Computed values

## ordered Mg<sub>0.25</sub>Zn<sub>0.75</sub>Se [P-43m], Rh-for-Zn substitution, atomically ordered alloy
r²SCAN results
remark: the spin is unsure
local magnetic moment on the Rh atom in charge state 0, within its PAW sphere: 1.91 μB
local magnetic moment on the Rh atom in charge state -1, within its PAW sphere: 1.46 μB

## clean (-111)-oriented monoclinic ZrO<sub>2</sub> surface, P atom (bonded to 3 H, and to Zr of the surface) of intact adsorbed PH3, adsorbate coverage of 0.75 per nm²
HSE06 ΔSCF on r²SCAN+rVV10 geometries results
remark: its lab check passed, but had no case like this
P 2p3/2 core-level binding energy (CLBE, from the surface's pre-adsorption vacuum level, aligned to one measured peak): 136.59 eV

## 4H-SiC(000-1) slab whose top C atoms each carry one H, after adsorbing 6.1 O per nm², A = 0.98 nm² per surface cell
r²SCAN+rVV10 results
remark: a rebuilt layer, which a real surface needn't reach; on the hexagonally stacked one of this polytype's two terraces; this coverage is unstable against its neighbours, or a lower structure was missed
N<sub>broken</sub> (back bonds, per cell): 7

## pristine RuAl(110), ordered monolayer of the amine C6H7N (R-NH2 → RNH2*, R = phenyl), molecular coverage 3.99 nm⁻², 2 per periodic cell
optB88-vdW on rev-vdW-DF2 geometries results
remark: this kind of calculation missed its lab check; r2SCAN+rVV10's magnetism here may be an artefact; such changes were mostly too negative; noisy by about 0.05 eV
coating-induced work function change: -1.90 eV

## reaction Ru(CH2CHCHCH2)(PhEt)* + O* → Ru(PhEt)* + CH2CHCHCH2O* on Ru(0001) precovered with 7.5 O per nm², 1.59 nm² cell, PhEt: ethylbenzene
r²SCAN+rVV10//rev-vdW-DF2 results
remark: the same calculation in rev-vdW-DF2 missed its lab check on clean surfaces' barriers; the barrier may be far too high, as the path may not begin at the reactant's lowest pose; the clean surface was searched harder than the layer; only an estimate, as no saddle converged; the clean surface's cell may differ in width; the clean surface's value is doubtful; it binds differently on the clean surface
change in transition-state energy from the clean surface, with both energies relative to the gas: 1.87 eV

## In-Zn-O in the amorphous phase (In:Zn at. ratio 1:3), O atom (bonded to 2 In and 2 Zn; 3.27 Å from the defect) at an O vacancy with one H 4.1 Å away (charge -1; as H on metal; the missing O was bonded to 1 In and 3 Zn; the metals nearest to the vacant site are In at 1.4 Å, Zn at 1.8 Å, Zn at 2.1 Å, Zn at 2.7 Å and Zn at 3.3 Å)
LAK on r²SCAN geometries results
remark: such values missed their lab check; a learned potential made the glass; it may ionize in a larger cell; metals trap two of the electrons, and in HSE06 such forms are almost never as stable as charge +1
C_Q (e²qQ/h) of ¹⁷O: 2.59 MHz

## shorted capacitor of wurtzite Al<sub>0.67</sub>Sc<sub>0.33</sub>N (0001) between a platinum (111) bottom electrode and a gold (111) top electrode, 8 cation planes thick, ordered alloy with zigzag chains of the rarer cation, fcc Pt and fcc Au strained to fit the film, abrupt single-domain model, at the bottom electrode
PBEsol with a finer k-mesh on r²SCAN+rVV10 geometries results
remark: the same calculation in r2SCAN+rVV10 missed its lab check; includes any change in the interface's bonding
change in electron Schottky barrier height on polarization reversal (P away from minus toward the electrode): -0.33 eV

## one Pd atom adsorbed on Si(111) with each topmost Si atom capped by a single H
transition-state theory on r²SCAN+rVV10 results
remark: this method missed its lab check on barriers; the adatom is metastable, as it's lower once it enters or rearranges the surface; it lies within the top layers, so is no ordinary adatom; the saddle lies beneath the surface
single-path hopping rate in the most favorable direction at 25 °C: 3.1e+09 s⁻¹
single-path hopping rate in the most favorable direction at 100 °C: 1.2e+10 s⁻¹
single-path hopping rate in the most favorable direction at 250 °C: 5.4e+10 s⁻¹

## reaction Al(CH3CH(CH2)CH3)3(g) + NiCp(NO)(g) → NiAl(s) + 4/5 CpH(g) + CH3CH(CH3)CH3(g) + 2 CH3C(CH2)CH3(g) + CO(g) + 3/5 H2(g) + 1/2 N2(g)
optB88-vdW//rev-vdW-DF2 results
remark: this method missed its lab check, putting depositions too far uphill
electronic energy change of the reaction, ΔE: -1.40 eV
Δ<sub>r</sub>G at 200 °C, p<sub>i</sub> = 1 bar for every gas: -4.52 eV
Δ<sub>r</sub>G at 300 °C, p<sub>i</sub> = 1 bar for every gas: -5.10 eV
Δ<sub>r</sub>G at 400 °C, p<sub>i</sub> = 1 bar for every gas: -5.68 eV

## ordered In<sub>0.25</sub>Al<sub>0.75</sub>As [P-43m], H-for-As substitution, ordered alloy, chemical potentials referenced to the elemental phases
r²SCAN with HSE06 band edges results
remark: not checked against measurements
formation energy for E<sub>F</sub> in the middle of the band gap: 3.27 eV
q minimizing the formation energy E<sub>f</sub>(q) at E<sub>F</sub> = E<sub>g</sub>/2 above the VBM: 0.00 e

## α-cristobalite SiO2(101) with 4.9 single silanols per nm², reaction O-AlMeCl* + H2O → O-AlMe(OH)* + HCl (co-reactant's ligand exchange; following O-H* + AlMe2Cl → O-AlMeCl* + CH4; the grafted Al is bonded to one O and one OH of the surface), 1.63 nm² cell
r²SCAN+rVV10 results
vacuum-aligned highest occupied eigenvalue of the initial slab: -7.32 eV
E<sub>LUMO</sub> − E<sub>vac</sub> of the slab before reaction: -1.82 eV
slab HOMO energy vs. vacuum after reaction (any gas-phase product removed): -7.00 eV
E<sub>LUMO</sub> of the reacted slab vs. vacuum (any gas-phase product removed): -1.47 eV

## In_6/InP(110) (clean surface), most favorable adsorption geometry found, cluster unreacted with the surface
HSE06+D3(BJ)//r²SCAN+rVV10 results
remark: the same calculation in r2SCAN+rVV10 missed its lab check; the flat form isn't level
binding energy per atom relative to isolated adatoms (positive = bound): 0.43 eV
E<sub>bind</sub> per atom, free-atom reference (positive = stable): 2.55 eV
dissociation energy into adsorbed 4-atom and 2-atom clusters: 1.05 eV